Computed values

| Compound | Case | Functional | Remark | Reactant adsorption energy (negative if bound) [eV] | Energy change on going from the separated reactants to the separated products [eV] | Reaction energy to the adsorbed product state, referenced to the separated reactants, before desorption [eV] | Energy required to desorb the gaseous product [eV] |
|---|---|---|---|---|---|---|---|
| H-covered Si(001)-2×1 with unrebonded SB steps | reaction Si2H6(g) + H* → SiH3* + SiH4(g) (exchange with a surface group; the molecule's Si atom gives one of its own H atoms to the leaving group, and takes the surface's) at a surface Si atom at a step's edge, 4.73 nm² cell | rev-vdW-DF2//r2SCAN+rVV10 | not checked against measurements | -0.31 | -0.15 | -0.36 | 0.21 |